First-principles data

We ran r2SCAN ΔSCF on r2SCAN+rVV10 geometries on a C atom (bonded to 3 H and Al) of intact adsorbed AlMe on α-cristobalite SiO2(101) with 4.9 single silanols per nm² (coverage 0.61 per nm²) (remark: its lab check passed, but had no case like this) and found that its C 1s XPS peak position on a binding-energy scale zeroed at the adsorbate-free surface's vacuum level and calibrated with one measured line is 288.36 eV.